Calculated properties

[r²SCAN+rVV10] rhombohedral SnHgF₆ [R-3]: computed band gap Eg = 3.12 eV
[HSE] Cd4GeSe6 [Cc]: computed band gap Eg = 1.66 eV; vs observed: band gap 1.77 eV (single crystal, direct, photocurrent quantum yield spectra)